{"compound": "α-sodium aluminate", "method": "DD-r2SCANH", "E_g^dir − E_g (DD-r2SCANH) [eV]": 0.00}
{"compound": "4H-SiC, doped with 10^17.8 cm⁻³ Al, grown at 2000 °C with anion share 1 and 10^−1 bar of hydrogen, annealed at 1200 °C", "method": "VASP (PBEsol with hybrid band edges)", "remark": "hydrogen from H2 or its compound with the anion, whichever gives it the lower chemical potential; in holes, at the solubility limit", "log10 doping limit (cm⁻³)": 17.69}
{"compound": "rhombohedral Eu₂BN₂Cl", "space_group": "No. 166", "method": "DFT (r2SCAN)", "remark": "the magnetic order is undecided", "largest atom-resolved magnetic moment [μ_B]": 6.69, "spontaneous magnetization [T]": 1.38, "unsigned degree of spin polarisation at E_F [%]": 100, "lowest energy among non-FM spin configurations, referenced to FM [meV per magnetic atom]": 0.0}
{"compound": "monoclinic ZrNbTe₄", "space_group": "No. 12", "method": "r2SCAN+rVV10", "net magnetization [Bohr magnetons per atom]": 0.00}
{"compound": "Ag2HgBr4", "space_group": "Fd-3m", "method": "r2SCAN+rVV10", "mass density [g/cm3]": 6.18, "energy relative to competing phases [meV per atom]": 25, "E_coh per atom [eV atom⁻¹]": 2.31}
{"compound": "ZrVSi", "space_group": "P4/nmm", "method": "DFT (r2SCAN)", "calculated band gap [eV]": 0.00}
{"compound": "rhombohedral Gd₃O₄I", "space_group": "No. 166", "method": "BEEF-vdW", "calculated direct gap E_g^dir [eV]": 1.95}
{"compound": "monoclinic GeSi₇C₈", "space_group": "No. 6", "method": "DFT (r2SCAN)", "ΔH_f [eV atom⁻¹]": -0.21}
{"compound": "ThPtAlGe2", "space_group": "I4mm", "system": "(112) surface", "method": "r2SCAN+rVV10", "surface formation energy [J/m^2]": 1.07}
{"compound": "orthorhombic CsKS₃", "space_group": "No. 36", "method": "hybrid DFT (HSE06)", "calculated band gap [eV]": 2.51}
{"compound": "rhombohedral Y₂Mo₄Al₃B₆", "space_group": "No. 166", "method": "r2SCAN+rVV10", "net magnetization [Bohr magnetons per atom]": 0.00}
{"compound": "tetragonal RbNaAg₂H₄", "space_group": "No. 82", "method": "DFT (r2SCAN)", "net magnetization [Bohr magnetons per atom]": 0.00}
{"compound": "lithiowodginite (LiTa₃O₈)", "method": "DFT (r2SCAN)", "ΔH_f [eV atom⁻¹]": -3.04}
{"compound": "tetragonal ZrAgAu", "space_group": "No. 107", "method": "DFT (r2SCAN)", "volume per atom [Å³ per atom]": 18.8}
{"compound": "ZnTe grown at 900 °C (anion share 0.75) with Cu at a doping level of 10^16.7 cm⁻³", "method": "VASP (PBEsol)", "log10 hole carrier concentration (cm-3)": 18.96, "acceptor ionization energy E_A [eV]": 0.0622, "log10 of the compensating charge density in cm⁻³": 12.6, "log₁₀ of the solute saturation concentration in cm⁻³": 20.39, "supersaturation of the dopant [eV]": -1.21}
{"compound": "trigonal W₂C (ditungsten carbide)", "space_group": "No. 162", "system": "(10-10) surface", "method": "DFT (r2SCAN)", "surface formation energy [J/m^2]": 3.16}